PBEsol on HSE06 geometries run on monoclinic O2Zr (space group P2_1/c, #14), Ga-F pair (GaZr–FO), charge +1, spin 1/2, on the O site with 3 Zr at a mean 2.09 Å, about C1 symmetry, nucleus: Zr with 7 O at 2.03 to 2.30 Å, 2.3 Å from the atom with the most spin (remark: a lower, rearranged state exists) finished: quadrupole coupling eQVzz/h of ⁹¹Zr = -23.5 MHz, net spin on the atom (in its Voronoi cell) = -0.010 electrons
r2SCAN on HSE06 geometries run on ordered Hf0.5Zr0.5O2 (space group Pc, #7), Ti-F pair (TiHf–FO), polar orthorhombic phase, Hf and Zr in alternate (001) planes, charge 0, spin 1/2, on the O site with 2 Hf and 1 Zr at a mean 2.11 Å, about C1 symmetry, nucleus: Zr with 7 O at 2.04 to 2.25 Å, 3.35 Å from the atom with the most spin (remark: not checked against measurements) finished: quadrupole coupling eQVzz/h of ⁹¹Zr = 15.9 MHz